Computed values

1. aluminium nitride [F-43m], in shear on (111) along [-1-12], other stresses relaxed: r²SCAN normal strain ε<sub>n</sub> across the shear plane at γ = 1.4% 0.0 %, normal strain ε<sub>n</sub> across the shear plane at γ = 3.5% 0.0 %, normal strain ε<sub>n</sub> across the shear plane at γ = 7% 0.1 %, normal strain ε<sub>n</sub> across the shear plane at γ = 10.5% 0.2 %, normal strain ε<sub>n</sub> across the shear plane at γ = 14% 0.5 %, normal strain ε<sub>n</sub> across the shear plane at γ = 17.5% 0.8 %
2. a-InGaZnO<sub>4</sub> cooled at a rate of 270 × 10¹² K/s, In atom (neighbours O at 2.05, 2.06, 2.12, 2.27 and 2.33 Å; nearest metal In at 3.28 Å; 6.58 Å from the defect) at an O vacancy holding one H (charge 0; as H on metal; the missing O was bonded to 2 In and 1 Zn; nearest metals In at 2.0 Å, Zn at 2.1 Å, In at 2.6 Å, Ga at 3.2 Å and Ga at 3.3 Å): r²SCAN (remark: not checked against measurements; a learned potential made the glass; it may ionize in a larger cell; this method's Ga and In couplings were 30 to 70% too small in two measured radicals; the isotropic part lacks core polarization; this form is never the stable one in HSE06) isotropic hyperfine constant A<sub>iso</sub> of ¹¹⁵In 318 MHz, principal ¹¹⁵In hyperfine coupling constant of least magnitude 314 MHz, second-strongest principal hyperfine coupling to the indium-115 nucleus 314 MHz, ¹¹⁵In hyperfine coupling tensor principal component (largest in magnitude) 327 MHz